Simulation summary

Task: estimate the r²SCAN result for a Zn atom (bonded to 4 O; to 5 O without the defect; 2.90 Å from the defect) at an O vacancy holding two H (charge +2; as one H on metal and a hydroxyl; the missing O was bonded to 2 Ga and 2 Zn; nearest metals Ga at 1.8 Å, Zn at 2.6 Å, Zn at 2.9 Å, Ga at 3.0 Å and Zn at 3.1 Å) in amorphous Ga-Zn-O with Ga:Zn = 1:1 (remark: not checked against measurements; a learned potential made the glass; without the cell's charged background, about 0.2 eV higher per unit of positive charge; with the core hole its sign may differ).
Answer: initial-state contribution to the Zn 1s binding energy shift from the average over Zn atoms in the defect-free film 0.15 eV and defect-induced initial-state shift in the Zn 1s binding energy of the same atom 0.20 eV